With ωB97X-D3(BJ), we obtain for the transition state of the gas-phase abstraction MoH2(EtCp)2 + H → MoH2(cyclo[C(CH2CH2)CHCHCHCH])(EtCp) + H2 (doublet path) a magnitude of the imaginary frequency of 1379 cm-1, a total Hirshfeld charge on the first reactant's atoms of 0.04 e and a net spin population on the first reactant's atoms of 0.62.